IrSnSe4 [C2/m], +1.6% biaxial strain in the (100) plane, other dimensions held / rVV10 / lowest optical phonon at the zone centre (negative if imaginary): 57.09 cm⁻¹
HfCo5 [Cmmm, #65] / DFT (r2SCAN) / lowest optical phonon at the zone centre (negative if imaginary): 117.8 cm⁻¹
TeN2 [Fd-3m, #227], lattice fixed to that of WN2 / DFT (PBEsol) / lowest optical phonon at the zone centre (negative if imaginary): -272.3 cm⁻¹
HfTiSe2Te2 [P-3m1, #164] / rev-vdW-DF2 / lowest optical phonon at the zone centre (negative if imaginary): 34.91 cm⁻¹